Relaxed structures from a DFT study of an ordered monolayer of the phosphonic acid C6H6F9O3P (R-PO(OH)2 → RPO3H* + ½ H2, R = 1H,1H,2H,2H-perfluorohexyl) on bare Co(0001)

They can include metastable forms, forms that only their symmetry keeps from distorting, and reference structures, such as a clean host or a free molecule. Many lattices were held, and may come from another functional. Learned potentials proposed many of the starting structures, and made any amorphous part.

A slab (12 C, 40 Co, 18 F, 10 H, 6 O and 2 P atoms, net moment 66.5 μB), relaxed in rev-vdW-DF2 with the first 20 atoms held:
88
Lattice="1.2316 10.6666 0 -4.9267 0 0 0 0 36" pbc="T T F"
Co -2.463 1.422 1
Co 0 1.422 1
Co -3.695 3.555 1
Co -1.232 3.555 1
Co -2.463 5.689 1
Co 0 5.689 1
Co -3.695 7.822 1
Co -1.232 7.822 1
Co -2.463 9.955 1
Co 0 9.955 1
Co -3.695 0.711 3.001
Co -1.232 0.711 3.001
Co -2.463 2.844 3.001
Co 0 2.844 3.001
Co -3.695 4.978 3.001
Co -1.232 4.978 3.001
Co -2.463 7.111 3.001
Co 0 7.111 3.001
Co -3.695 9.244 3.001
Co -1.232 9.244 3.001
Co -2.459 1.425 5.008
Co 0.012 1.441 5.042
Co -2.455 5.677 5.045
Co 0 5.684 5.045
Co -3.693 7.832 5.023
Co -1.23 7.833 5.014
Co -2.478 9.953 5.048
Co 0.012 9.951 5.036
Co -3.703 3.569 5.054
Co -1.206 3.566 5.058
Co -1.213 0.719 6.93
Co -2.446 2.851 6.91
Co -2.459 7.128 6.925
Co -0.019 7.125 6.922
Co -3.658 0.706 6.955
Co 0.022 2.818 7.049
Co -3.69 5.015 7.002
Co -1.233 4.996 7.037
Co -3.719 9.208 7.037
Co -1.23 9.249 6.971
O -1.525 10.542 8.63
O -3.605 9.089 9.045
O 0.154 2.769 9.126
O -3.697 5.118 9.159
H -2.699 4.936 9.394
O -1.228 4.928 9.367
P 0.053 4.184 9.721
P -2.554 10 9.676
H -4.578 1.401 9.89
O -4.43 0.555 10.442
H -1.133 8.275 10.403
C -1.629 9.107 10.933
H -0.843 9.786 11.305
H -3.453 3.676 11.48
C 0.436 4.059 11.479
H -0.834 2.269 11.744
H -3.327 7.956 11.694
H 0.466 5.073 11.904
C -2.515 8.597 12.076
C -0.459 3.131 12.318
F -1.161 6.665 12.401
H -2.97 9.435 12.627
H -1.32 3.68 12.728
F -3.537 1.788 12.986
C -1.684 7.783 13.048
C -4.563 2.583 13.475
F -0.61 8.527 13.49
F -0.96 0.656 13.81
F -3.471 6.453 13.831
F -3.964 3.623 14.152
C -2.47 7.275 14.293
C -0.445 1.731 14.496
F -1.154 5.358 14.796
F -3.034 8.362 14.896
F -1.48 2.498 14.955
F -3.584 0.38 15.289
C -1.665 6.489 15.373
C -4.587 1.196 15.733
F -0.639 7.269 15.819
F 0.104 10.004 16.199
F -3.491 5.231 16.322
F -4.042 2.248 16.409
C -2.462 6.041 16.644
C -0.495 0.381 16.776
F -2.933 7.112 17.317
F -1.41 1.17 17.38
F -1.614 5.361 17.45
F -3.341 10.572 17.716

A slab (12 C, 40 Co, 18 F, 10 H, 6 O and 2 P atoms, net moment 66.4 μB), relaxed in rev-vdW-DF2 with the first 20 atoms held:
88
Lattice="1.2316 10.6666 0 -4.9267 0 0 0 0 36" pbc="T T F"
Co -2.463 1.422 1
Co 0 1.422 1
Co -3.695 3.555 1
Co -1.232 3.555 1
Co -2.463 5.689 1
Co 0 5.689 1
Co -3.695 7.822 1
Co -1.232 7.822 1
Co -2.463 9.955 1
Co 0 9.955 1
Co -3.695 0.711 3.001
Co -1.232 0.711 3.001
Co -2.463 2.844 3.001
Co 0 2.844 3.001
Co -3.695 4.978 3.001
Co -1.232 4.978 3.001
Co -2.463 7.111 3.001
Co 0 7.111 3.001
Co -3.695 9.244 3.001
Co -1.232 9.244 3.001
Co -2.454 1.419 5.035
Co -0.015 1.423 5.048
Co -3.692 3.559 5.011
Co -1.22 3.577 5.049
Co -3.687 7.81 5.041
Co -1.234 7.818 5.042
Co -2.463 9.97 5.012
Co 0.001 9.968 5.019
Co -2.436 5.702 5.062
Co -0.009 5.701 5.058
Co -2.445 2.855 6.933
Co -3.677 4.984 6.914
Co -3.695 9.266 6.917
Co -1.25 9.265 6.918
Co -3.7 0.72 6.972
Co -1.259 0.684 7.03
Co 0.039 2.847 6.964
Co -2.469 7.132 7.037
Co -0.001 7.148 6.993
Co -1.206 4.949 7.069
O -3.993 2.013 8.643
O -1.221 0.677 9.028
O -2.487 7.106 9.174
O -0.026 7.272 9.165
O -1.103 4.927 9.267
H -3.948 7.08 9.361
P -0.081 1.45 9.689
P -1.245 6.384 9.712
H -0.829 3.504 10.049
H -2.067 10.599 10.243
O -0.608 2.661 10.572
C -4.145 0.342 10.825
H -3.615 10.186 11.031
C -1.208 6.563 11.509
H 0.554 5.25 11.734
H -0.818 7.578 11.702
H -2.248 6.564 11.873
H -2.884 1.736 11.953
C -3.662 0.975 12.133
H -0.957 4.563 12.348
C -0.388 5.499 12.253
F -0.682 10.056 12.488
H -4.496 1.459 12.663
C -1.848 10.576 13.043
F -2.717 9.514 13.172
F -4.002 7.013 13.521
C -0.029 6.015 13.637
F -3.223 4.454 14.017
F -1.129 6.58 14.234
F -1.705 1.339 14.325
C -2.733 0.438 14.469
F -0.355 3.876 14.611
C 0.536 4.917 14.585
F -3.825 1.114 14.947
F -0.003 9.36 15.071
C -1.093 10.039 15.534
F -2.123 9.162 15.713
C -4.107 5.353 16.06
F -3.188 6.357 16.054
F -2.486 3.619 16.485
F -0.337 5.817 16.618
F -0.951 0.816 16.891
C -3.579 4.222 17.004
C -0.735 10.597 16.951
F -4.533 3.29 17.212
F -3.036 0.531 17.517
F -0.359 9.557 17.73
F -3.246 4.776 18.19

A slab (12 C, 40 Co, 18 F, 10 H, 6 O and 2 P atoms, net moment 66.4 μB), relaxed in rev-vdW-DF2 with the first 20 atoms held:
88
Lattice="1.2316 10.6666 0 -4.9267 0 0 0 0 36" pbc="T T F"
Co -2.463 1.422 1
Co 0 1.422 1
Co -3.695 3.555 1
Co -1.232 3.555 1
Co -2.463 5.689 1
Co 0 5.689 1
Co -3.695 7.822 1
Co -1.232 7.822 1
Co -2.463 9.955 1
Co 0 9.955 1
Co -3.695 0.711 3.001
Co -1.232 0.711 3.001
Co -2.463 2.844 3.001
Co 0 2.844 3.001
Co -3.695 4.978 3.001
Co -1.232 4.978 3.001
Co -2.463 7.111 3.001
Co 0 7.111 3.001
Co -3.695 9.244 3.001
Co -1.232 9.244 3.001
Co -2.462 1.416 5.012
Co 0.017 1.421 5.018
Co -3.685 3.561 5.005
Co -1.222 3.572 5.014
Co -0.003 5.709 5.042
Co -1.242 7.812 5.045
Co 0.014 9.939 5.025
Co -2.483 9.967 5.049
Co -2.443 5.704 5.051
Co -3.691 7.832 5.084
Co -1.222 0.723 6.906
Co -2.445 2.847 6.915
Co 0.014 2.831 6.92
Co -3.684 4.959 6.908
Co -1.253 9.251 6.902
Co -3.654 0.758 7.002
Co -1.205 4.919 7
Co -0.027 7.124 7.006
Co -2.486 7.098 7.05
Co -3.713 9.283 7.068
O -3.62 1.092 8.969
O -1.069 4.681 9.003
O -2.567 6.793 9.142
O 1.014 9.66 9.073
O -0.119 7.076 9.218
H -4.047 6.857 9.378
P -1.3 6.059 9.611
H -0.706 9.705 9.653
P -2.829 10.523 9.758
O -1.561 9.655 10.178
H -0.813 0.874 11.018
C -4.802 0.37 11.313
C -1.286 5.899 11.402
H -3.559 2.152 11.567
H -2.066 5.167 11.673
H -0.319 5.44 11.676
H -0.776 7.991 11.772
H -2.5 7.633 11.926
H 1.078 10.134 11.881
C -1.493 7.234 12.121
C -3.94 1.307 12.163
H -3.081 0.772 12.597
F -0.856 2.685 12.758
C 0.129 1.858 13.288
C -1.315 7.053 13.613
F -3.504 3.775 13.734
F -0.519 0.825 13.928
F -0.029 6.615 13.875
F -0.718 9.321 13.93
F -2.179 6.094 14.079
F -2.849 8.765 14.174
C -4.02 2.667 14.36
C -1.562 8.356 14.425
F -2.987 1.883 14.794
F -0.924 3.934 15.192
C 0.096 3.127 15.613
C -1.356 8.26 15.971
F -0.422 2.033 16.238
F -3.508 5.044 16.192
F -0.071 7.874 16.221
F -0.728 10.533 16.401
F -2.205 7.32 16.472
F -2.86 10.036 16.581
C -4.037 3.916 16.7
C -1.603 9.577 16.771
F -3.05 3.156 17.225
F 0.03 4.25 17.691
F -1.431 9.318 18.087

A slab (12 C, 40 Co, 18 F, 10 H, 6 O and 2 P atoms, net moment 66.5 μB), relaxed in rev-vdW-DF2 with the first 20 atoms held:
88
Lattice="1.2316 10.6666 0 -4.9267 0 0 0 0 36" pbc="T T F"
Co -2.463 1.422 1
Co 0 1.422 1
Co -3.695 3.555 1
Co -1.232 3.555 1
Co -2.463 5.689 1
Co 0 5.689 1
Co -3.695 7.822 1
Co -1.232 7.822 1
Co -2.463 9.955 1
Co 0 9.955 1
Co -3.695 0.711 3.001
Co -1.232 0.711 3.001
Co -2.463 2.844 3.001
Co 0 2.844 3.001
Co -3.695 4.978 3.001
Co -1.232 4.978 3.001
Co -2.463 7.111 3.001
Co 0 7.111 3.001
Co -3.695 9.244 3.001
Co -1.232 9.244 3.001
Co -2.461 1.418 5.031
Co -2.468 5.673 5.022
Co -0.009 5.68 5.025
Co -3.691 7.844 5.016
Co -1.233 7.834 5.002
Co 0.018 9.952 5.041
Co 0.027 1.437 5.064
Co -3.706 3.56 5.055
Co -1.212 3.558 5.057
Co -2.458 9.972 5.081
Co -1.208 0.707 6.928
Co -2.459 2.85 6.918
Co -2.466 7.118 6.892
Co 0.006 7.108 6.891
Co -3.717 5.006 6.97
Co -1.267 5.011 7.002
Co -3.675 9.229 7.03
Co -1.197 9.193 6.969
Co -3.639 0.72 7.065
Co -0.009 2.837 7.076
O -3.331 0.64 9.076
O -0.059 2.911 9.123
O -3.813 5.223 9.14
O -1.349 5.153 9.122
O -1.143 8.914 9.141
O -3.597 9.192 9.239
H -2.801 5.049 9.332
H -0.147 9.138 9.332
P -0.14 4.34 9.624
P -2.305 9.912 9.643
C -0.133 4.413 11.434
C -2.089 9.996 11.439
H -0.98 8.104 11.54
H -2.507 0.06 11.588
H -3.562 2.809 11.613
H 0.436 5.317 11.708
H -1.168 4.581 11.772
H -2.999 10.432 11.882
H -0.275 2.344 12.106
C -4.474 3.17 12.119
C -1.737 8.661 12.119
H -2.625 8.018 12.22
F -0.03 9.721 13.391
C -1.169 8.932 13.503
C -4.121 3.515 13.556
F -3.077 4.426 13.56
F 0.327 7.106 13.658
F -2.566 1.766 13.823
F -0.264 4.121 14.176
F -1.788 6.76 14.234
F -4.695 1.363 14.339
C -0.76 7.657 14.303
F -2.079 9.638 14.254
C -3.692 2.292 14.416
C -0.394 7.881 15.809
C -3.385 2.562 15.924
F 0.616 8.796 15.875
F -2.371 3.468 16.007
F -3.786 6.038 16.039
F -1.87 0.723 16.254
F -4.5 3.081 16.519
F -1.488 8.369 16.464
C 0.064 6.619 16.61
F -0.938 5.719 16.693
F -3.969 0.419 16.843
C -2.965 1.318 16.773
F 0.401 7.012 17.86
F -2.674 1.738 18.025

A slab (6 C, 24 Co, 9 F, 5 H, 3 O and 1 P atoms, net moment 39.8 μB), relaxed in rev-vdW-DF2 with the first 12 atoms held:
48
Lattice="-1.2317 6.3999 0 -4.9267 0 0 0 0 36" pbc="T T F"
Co -4.927 1.422 1
Co -2.463 1.422 1
Co -3.695 3.555 1
Co -1.232 3.555 1
Co -4.927 5.689 1
Co -2.463 5.689 1
Co -3.695 0.711 3.001
Co -1.232 0.711 3.001
Co -4.927 2.844 3.001
Co -2.463 2.844 3.001
Co -3.695 4.978 3.001
Co -1.232 4.978 3.001
Co -4.94 1.411 5.024
Co -2.452 1.411 5.024
Co -3.692 3.557 5.02
Co -1.232 3.573 5.034
Co -4.926 5.671 5.049
Co -2.454 5.692 5.085
Co -3.703 0.722 6.92
Co -4.923 2.834 6.924
Co -2.472 2.843 6.925
Co -1.256 0.751 7.04
Co -3.686 4.943 6.99
Co -1.211 4.967 7.047
O -1.468 0.805 9.051
O -1.154 5.113 9.146
O -3.597 4.798 9.322
H -4.592 5.056 9.416
P -2.418 5.831 9.648
C -2.27 6.07 11.435
H -0.428 0.585 11.516
H -0.869 4.392 11.64
H -3.259 6.339 11.839
F -3.154 3.177 11.882
C -1.594 4.956 12.249
C -2.558 3.956 12.854
H -5.966 5.407 13.084
F -0.831 2.384 13.208
F -3.582 4.603 13.527
F -3.247 1.099 13.627
C -1.849 3.018 13.88
C -2.713 1.926 14.582
F -1.307 3.803 14.862
F -0.92 0.369 15.017
F -3.723 2.527 15.27
C -1.96 1.009 15.603
F -2.83 0.08 16.061
F -1.498 1.725 16.647

A slab (6 C, 24 Co, 9 F, 5 H, 3 O and 1 P atoms, net moment 39.9 μB), relaxed in rev-vdW-DF2 with the first 12 atoms held:
48
Lattice="-1.2317 6.3999 0 -4.9267 0 0 0 0 36" pbc="T T F"
Co -4.927 1.422 1
Co -2.463 1.422 1
Co -3.695 3.555 1
Co -1.232 3.555 1
Co -4.927 5.689 1
Co -2.463 5.689 1
Co -3.695 0.711 3.001
Co -1.232 0.711 3.001
Co -4.927 2.844 3.001
Co -2.463 2.844 3.001
Co -3.695 4.978 3.001
Co -1.232 4.978 3.001
Co -4.949 1.419 5.038
Co -2.448 1.413 5.035
Co -3.695 3.551 5.018
Co -1.236 3.574 5.037
Co -4.936 5.679 5.029
Co -2.448 5.699 5.078
Co -3.706 0.721 6.912
Co -4.918 2.833 6.943
Co -2.477 2.85 6.94
Co -3.69 4.968 6.94
Co -1.204 4.956 7.047
Co -1.263 0.738 7.093
O -5.885 5.01 9.002
O -1.442 0.563 9.112
H -3.153 0.659 9.795
P -1.53 6.186 9.805
O -4.048 0.77 10.231
H -3.151 4.994 10.951
C -2.261 5.538 11.316
H -5.65 3.981 11.45
H -2.619 6.377 11.93
F -2.912 2.808 12.027
C -1.356 4.591 12.117
H -5.628 5.146 12.806
C -2.227 3.63 12.905
F -0.482 2.06 13.175
F -3.181 4.322 13.631
F -2.826 0.782 13.765
C -1.446 2.723 13.898
C -2.275 1.65 14.672
F -0.835 3.534 14.814
F -0.467 0.113 15.095
F -3.273 2.265 15.366
C -1.481 0.777 15.699
F -3.562 6.268 16.23
F -0.978 1.533 16.696

A slab (6 C, 24 Co, 9 F, 5 H, 3 O and 1 P atoms, net moment 39.8 μB), relaxed in rev-vdW-DF2 with the first 12 atoms held:
48
Lattice="-1.2317 6.3999 0 -4.9267 0 0 0 0 36" pbc="T T F"
Co -4.927 1.422 1
Co -2.463 1.422 1
Co -3.695 3.555 1
Co -1.232 3.555 1
Co -4.927 5.689 1
Co -2.463 5.689 1
Co -3.695 0.711 3.001
Co -1.232 0.711 3.001
Co -4.927 2.844 3.001
Co -2.463 2.844 3.001
Co -3.695 4.978 3.001
Co -1.232 4.978 3.001
Co -3.69 3.537 5.041
Co -1.242 3.544 5.046
Co -4.926 5.686 5.006
Co -2.463 5.707 5.029
Co -4.94 1.428 5.054
Co -2.445 1.427 5.066
Co -3.689 0.697 6.926
Co -3.699 4.993 6.92
Co -1.227 4.985 6.924
Co -4.933 2.874 6.987
Co -2.483 2.858 7.039
Co -1.214 0.676 7.055
O -1.04 0.644 9.09
O -2.522 2.768 9.172
O -4.996 3.047 9.2
H -4 2.824 9.375
P -1.248 2.048 9.641
H -2.347 0.131 11.325
C -1.159 1.992 11.445
H -5.014 1.873 11.677
H -1.453 2.975 11.841
C -1.983 0.848 12.08
F -1.306 5.867 12.384
H -2.851 1.242 12.628
F -3.62 4.48 12.952
C -1.121 0.078 13.06
C -3.108 5.378 13.861
F -0.555 0.943 13.975
F -1.25 3.939 14.265
F -4.143 5.981 14.52
F -3.552 2.546 14.869
C -2.274 4.579 14.913
C -3.044 3.477 15.71
F -1.758 5.443 15.831
F -4.046 4.005 16.441
F -2.172 2.866 16.543

A slab (6 C, 28 Co, 9 F, 5 H, 3 O and 1 P atoms, net moment 46.1 μB), relaxed in rev-vdW-DF2 with the first 14 atoms held:
52
Lattice="-6.1583 2.1333 0 -4.9267 -4.2666 0 0 0 36" pbc="T T F"
Co -7.39 -2.844 1
Co -4.927 -2.844 1
Co -8.622 -0.711 1
Co -6.158 -0.711 1
Co -3.695 -0.711 1
Co -1.232 -0.711 1
Co -4.927 1.422 1
Co -6.158 -3.555 3.001
Co -9.853 -1.422 3.001
Co -7.39 -1.422 3.001
Co -4.927 -1.422 3.001
Co -2.463 -1.422 3.001
Co -6.158 0.711 3.001
Co -3.695 0.711 3.001
Co -7.376 -2.845 5.026
Co -8.64 -0.713 5.031
Co -6.163 -0.693 5.024
Co -3.701 -0.706 5.012
Co -4.932 -2.86 5.065
Co -1.229 -0.695 5.055
Co -4.937 1.444 5.056
Co -7.387 -1.414 6.927
Co -4.922 -1.409 6.931
Co -2.475 -1.411 6.937
Co -3.703 0.703 6.926
Co -6.197 -3.535 7.044
Co -6.167 0.69 6.998
Co -9.812 -1.405 7.053
O -6.239 -3.492 9.046
O -9.77 -1.305 9.078
O -6.19 0.793 9.464
P -4.924 -3.977 9.638
H -5.307 0.376 9.581
C -5 -3.601 11.405
H -5.291 -2.536 11.436
F -4.094 0.507 11.502
H -9.007 -1.206 11.694
H -0.91 0.099 11.832
C -9.875 -1.632 12.225
C -4.613 1.203 12.589
F -5.732 0.505 12.999
F -2.511 -0.923 13.125
H -3.835 -3.216 13.17
F -7.384 -2.421 13.338
C -3.561 1.133 13.741
C -3.09 -0.284 14.188
F -4.172 -1.016 14.591
F -9.021 -2.511 14.841
F -5.872 -3.863 15.041
C -2.05 -0.313 15.357
F -7.841 0.536 15.568
F -2.58 0.179 16.494

A slab (6 C, 28 Co, 9 F, 5 H, 3 O and 1 P atoms, net moment 46.2 μB), relaxed in rev-vdW-DF2 with the first 14 atoms held:
52
Lattice="-6.1583 2.1333 0 -4.9267 -4.2666 0 0 0 36" pbc="T T F"
Co -7.39 -2.844 1
Co -4.927 -2.844 1
Co -8.622 -0.711 1
Co -6.158 -0.711 1
Co -3.695 -0.711 1
Co -1.232 -0.711 1
Co -4.927 1.422 1
Co -6.158 -3.555 3.001
Co -9.853 -1.422 3.001
Co -7.39 -1.422 3.001
Co -4.927 -1.422 3.001
Co -2.463 -1.422 3.001
Co -6.158 0.711 3.001
Co -3.695 0.711 3.001
Co -4.935 -2.847 5.036
Co -8.612 -0.708 5.025
Co -6.167 -0.712 5.028
Co -3.699 -0.699 5.049
Co -1.233 -0.69 5.029
Co -4.91 1.414 5.036
Co -7.408 -2.854 5.087
Co -9.835 -1.416 6.937
Co -6.171 0.744 6.937
Co -6.133 -3.561 7.036
Co -7.368 -1.392 7.001
Co -4.911 -1.426 6.954
Co -2.452 -1.436 6.953
Co -3.744 0.68 7.096
O -6.466 -2.281 8.674
O -3.622 0.582 9.136
H -8.687 -0.768 9.257
P -7.618 -2.612 9.69
O -8.367 -1.248 10.07
H -0.608 -0.322 10.565
C -6.896 -3.009 11.286
C -1.286 -0.113 11.411
H -6.173 -2.198 11.473
H -2.024 -0.929 11.467
H -7.699 -2.904 12.031
F -5.21 0.226 12.075
F -4.331 -3.461 12.513
C -0.448 -0.087 12.68
C -5.987 0.686 13.115
F -7.004 -0.21 13.313
F -1.205 0.369 13.741
F -3.707 -1.154 13.887
F -8.986 -2.678 14.209
C -5.106 0.729 14.412
C -4.486 -0.633 14.863
F -5.449 -1.523 15.18
F -5.858 1.187 15.453
F -3.72 -0.416 15.954

A slab (6 C, 28 Co, 9 F, 5 H, 3 O and 1 P atoms, net moment 46.2 μB), relaxed in rev-vdW-DF2 with the first 14 atoms held:
52
Lattice="-6.1583 2.1333 0 -4.9267 -4.2666 0 0 0 36" pbc="T T F"
Co -7.39 -2.844 1
Co -4.927 -2.844 1
Co -8.622 -0.711 1
Co -6.158 -0.711 1
Co -3.695 -0.711 1
Co -1.232 -0.711 1
Co -4.927 1.422 1
Co -6.158 -3.555 3.001
Co -9.853 -1.422 3.001
Co -7.39 -1.422 3.001
Co -4.927 -1.422 3.001
Co -2.463 -1.422 3.001
Co -6.158 0.711 3.001
Co -3.695 0.711 3.001
Co -7.387 -2.843 5.033
Co -4.946 -2.85 5.029
Co -8.632 -0.698 5.025
Co -6.162 -0.688 5.037
Co -3.693 -0.712 5.03
Co -4.939 1.42 5.045
Co -1.22 -0.716 5.085
Co -9.853 -1.402 6.949
Co -7.408 -1.406 6.935
Co -4.947 -1.446 6.936
Co -3.705 0.736 6.947
Co -6.169 -3.528 7.025
Co -2.5 -1.415 7.005
Co -6.114 0.683 7.076
O -2.169 -0.179 8.69
O -6.09 0.724 9.143
P -1.232 -0.871 9.714
H -8.638 -0.746 9.704
C -8.373 -0.032 10.507
H -3.146 -1.691 10.86
O -0.955 0.218 10.858
H -4.967 -4.038 11.21
H -6.697 -1.201 11.279
F -8.684 -2.856 11.35
C -7.627 -0.735 11.645
C -8.475 -1.831 12.249
H -7.364 -0.025 12.447
F -9.751 -1.344 12.564
F -3.198 -0.51 13.217
F -6.556 -2.649 13.401
C -7.896 -2.429 13.568
F -4.987 0.594 13.935
C -3.625 0.498 14.036
F -8.049 -1.489 14.555
C -3.296 0.066 15.501
F -3.794 -1.174 15.706
F -1.957 0.035 15.691
F -3.853 0.908 16.394
